YZrIr [P-62m] was studied in r2SCAN, where its electrons per atom (filled shells, Y 4d) equals 2.0, its band centre from the Fermi level (filled shells, Y 4d) equals -2.14 eV, its electrons per atom (filled shells, Zr 4d) equals 3.1, its band centre from the Fermi level (filled shells, Zr 4d) equals -2.13 eV, its electrons per atom (filled shells, Ir 5d) equals 8.0 and its band centre from the Fermi level (filled shells, Ir 5d) equals -2.91 eV.
Within r2SCAN, ZnGa5Al2 [P-1] is found to have an electrons per atom (filled shells, Zn 3d) of 9.9, a band centre from the Fermi level (filled shells, Zn 3d) of -7.85 eV, an electrons per atom (filled shells, Ga 4s) of 1.2, a band centre from the Fermi level (filled shells, Ga 4s) of -5.59 eV, an electrons per atom (filled shells, Ga 4p) of 2.0 and a band centre from the Fermi level (filled shells, Ga 4p) of -4.55 eV.
TiNi<sub>4</sub>Ga [C2/m, No. 12] was studied in r2SCAN, where its electrons per atom (filled shells, Ga 4p) equals 2.7 and its band centre from the Fermi level (filled shells, Ga 4p) equals -3.97 eV.
Tl<sub>3</sub>USn<sub>2</sub>S<sub>6</sub> [C2/m, No. 12] was studied in r²SCAN+rVV10, where its electrons per atom (filled shells, Sn 5s) equals 1.9, its band centre from the valence band top (filled shells, Sn 5s) equals -4.95 eV, its electrons per atom (filled shells, Sn 5p) equals 1.6, its electrons per atom (filled shells, S 3p) equals 4.5 and its band centre from the valence band top (filled shells, S 3p) equals -2.56 eV.
Within r²SCAN+rVV10, C<sub>9</sub>H<sub>6</sub>N<sub>2</sub>O<sub>2</sub>S [P-1, No. 2] is found to have an electrons per atom (filled shells, C 2p) of 2.5, a band centre from the valence band top (filled shells, C 2p) of -5.14 eV, an electrons per atom (filled shells, H 1s) of 0.7, a band centre from the valence band top (filled shells, H 1s) of -6.17 eV, an electrons per atom (filled shells, O 2p) of 4.6 and a band centre from the valence band top (filled shells, O 2p) of -3.74 eV.
Ru<sub>2</sub>Si [Pnma, No. 62] was studied in r2SCAN, where its electrons per atom (filled shells, Ru 4d) equals 7.4, its band centre from the Fermi level (filled shells, Ru 4d) equals -2.86 eV, its electrons per atom (filled shells, Si 3p) equals 2.6 and its band centre from the Fermi level (filled shells, Si 3p) equals -4.54 eV.
Within r²SCAN+rVV10, C<sub>18</sub>H<sub>11</sub>F [P2<sub>1</sub>, No. 4] is found to have an electrons per atom (filled shells, C 2p) of 2.8, a band centre from the valence band top (filled shells, C 2p) of -5.20 eV, an electrons per atom (filled shells, H 1s) of 0.7, a band centre from the valence band top (filled shells, H 1s) of -6.33 eV, an electrons per atom (filled shells, F 2p) of 5.2 and a band centre from the valence band top (filled shells, F 2p) of -6.81 eV.
Within r2SCAN, CuMgRhF<sub>6</sub> [P4<sub>2</sub>nm, No. 102] is found to have an electrons per atom (filled shells, Cu 3d) of 9.7, a band centre from the valence band top (filled shells, Cu 3d) of -0.56 eV, an electrons per atom (filled shells, Rh 4d) of 7.2, a band centre from the valence band top (filled shells, Rh 4d) of -3.08 eV, an electrons per atom (filled shells, F 2p) of 5.7 and a band centre from the valence band top (filled shells, F 2p) of -6.46 eV.